| Compound | Case | Method | Remark | C_Q(⁷¹Ga) [MHz] |
|---|---|---|---|---|
| amorphous In-Ga oxide (In:Ga = 1:5) | Ga atom (bonded to 4 O; 3.88 Å from the defect) at interstitial H (charge -1; as H on metal; nearest metals Ga at 1.5 Å, Ga at 2.7 Å, Ga at 2.9 Å, In at 3.2 Å and Ga at 3.3 Å) | LAK on r2SCAN geometries | such values missed their lab check; a learned potential made the glass; usually not the lowest form at this charge; includes a lasting rearrangement of the glass | 17.5 |